{"compound": "MoCo₂B₄", "space_group": "Immm", "method": "PBEsol", "ΔEf [eV/atom]": -0.48}
{"compound": "Au2SbAsO8", "space_group": "C2", "method": "MACE-MPA-0+D3(BJ) (machine-learned potential)", "remark": "doubtful: it relaxed to a cell whose proportions differ from the given one's by over 8%", "ΔEf [eV/atom]": -0.83}
{"compound": "Pt2GeSi", "space_group": "Pmc21", "method": "PBE", "remark": "doubtful: it includes the strain energy of another functional's geometry", "ΔEf [eV/atom]": -0.48}
{"compound": "alpha-GeSe", "space_group": "Pnma", "system": "isolated sheet, 1 layer thick", "method": "MACE-MPA-0 (machine-learned potential)", "remark": "doubtful: it includes the strain energy of another functional's geometry", "ΔEf [eV/atom]": -0.21}
{"compound": "CaCdSn4Cu2O8", "space_group": "I4mm", "method": "LDA", "remark": "doubtful: it includes the strain energy of another functional's geometry", "ΔEf [eV/atom]": -1.49}
{"compound": "Rb2Pb2Cl3IBr2", "space_group": "Pmm2", "method": "PBEsol", "ΔEf [eV/atom]": -1.37}
{"compound": "ordered Si₀.₅Ge₀.₅O₂", "space_group": "P2₁", "method": "PBEsol", "ΔEf [eV/atom]": -2.17}
{"compound": "In₂NSb", "space_group": "R3m", "method": "PET-OMat-S (machine-learned potential)", "ΔEf [eV/atom]": 0.28}
{"compound": "Mg₂SnGeN₄", "space_group": "Pc", "method": "SevenNet-0 (machine-learned potential)", "ΔEf [eV/atom]": -0.51}
{"compound": "Sb₂Se₂S", "system": "isolated sheet", "method": "MACE-MPA-0 (machine-learned potential)", "ΔEf [eV/atom]": -0.24}
{"compound": "NbTiN₂", "space_group": "P3̄m1", "method": "PET-OMat-S (machine-learned potential)", "ΔEf [eV/atom]": -1.23}
{"compound": "ReAg₂Cl₆", "space_group": "R3̄", "system": "isolated sheet, 1 layer thick", "method": "rev-vdW-DF2", "ΔEf [eV/atom]": -0.58}
{"compound": "HfZrSi₂S₂", "space_group": "Imma", "method": "PBEsol", "ΔEf [eV/atom]": -1.29}
{"compound": "PtPdNi₂SiGe₃", "space_group": "Pm", "method": "PBEsol", "ΔEf [eV/atom]": -0.48}
{"compound": "ordered W₀.₇₅Mo₀.₂₅S₂", "space_group": "Imm2", "method": "LDA", "remark": "doubtful: it includes the strain energy of another functional's geometry", "ΔEf [eV/atom]": -1.13}
{"compound": "Zr₃Ru₃VSi₂", "space_group": "P6̄2m", "method": "MACE-MPA-0 (machine-learned potential)", "ΔEf [eV/atom]": -0.73}
{"compound": "ScSbTe3", "space_group": "P2/m", "method": "LDA", "ΔEf [eV/atom]": -0.65}
{"compound": "ordered GeS₀.₂Te₀.₈", "space_group": "Cm", "method": "PBEsol", "ΔEf [eV/atom]": -0.13}
{"compound": "Ge2Se3S", "space_group": "C2", "method": "PBEsol", "ΔEf [eV/atom]": -0.25}
{"compound": "BaCa3Zr4O12", "space_group": "P-42m", "method": "PBEsol", "ΔEf [eV/atom]": -3.34}
{"compound": "Sn2GeSi", "space_group": "P-4m2", "method": "PBEsol", "ΔEf [eV/atom]": 0.09}
{"compound": "MgGe2O5", "space_group": "P-1", "method": "MACE-MPA-0 (machine-learned potential)", "ΔEf [eV/atom]": -2.08}
{"compound": "SiSSe", "space_group": "P1", "method": "MACE-MPA-0 (machine-learned potential)", "ΔEf [eV/atom]": -0.52}
{"compound": "ordered Ba₀.₇₅Sr₀.₂₅Si₂", "space_group": "R32", "method": "PBE", "ΔEf [eV/atom]": -0.37}